Task: estimate the r2SCAN meta-GGA result for GdRuO₄ [No. 7].
Answer: altermagnetic (AM) stabilisation energy ΔE = min(E_non-AM) − min(EAM) -1.6 meV per magnetic atom

Task: estimate the r2SCAN+U result for Cu₂(BO₃)(NO₃) [No. 5].
Answer: altermagnetic (AM) stabilisation energy ΔE = min(E_non-AM) − min(EAM) -2.0 meV per magnetic atom

Q: What does r2SCAN+U give for trivanadium pentoxide [No. 15]?
A: The altermagnetic (AM) stabilisation energy ΔE = min(E_non-AM) − min(EAM) is -15.5 meV per magnetic atom.

Task: estimate the r2SCAN meta-GGA result for DyFe₄Al₈ [No. 139].
Answer: altermagnetic (AM) stabilisation energy ΔE = min(E_non-AM) − min(EAM) -4.6 meV per magnetic atom

Q: What does r2SCAN+U give for AlV₂O₄ [No. 91]?
A: The altermagnetic (AM) stabilisation energy ΔE = min(E_non-AM) − min(EAM) is -1.4 meV per magnetic atom.

Task: estimate the r2SCAN+U result for FeTiO₃F [No. 4].
Answer: altermagnetic (AM) stabilisation energy ΔE = min(E_non-AM) − min(EAM) -0.3 meV per magnetic atom

Task: estimate the r2SCAN+U result for CuSO4 [C2/c].
Answer: altermagnetic (AM) stabilisation energy ΔE = min(E_non-AM) − min(EAM) -1.5 meV per magnetic atom

Task: estimate the r2SCAN+U result for MgMo₃O₆ [No. 5].
Answer: altermagnetic (AM) stabilisation energy ΔE = min(E_non-AM) − min(EAM) -8.5 meV per magnetic atom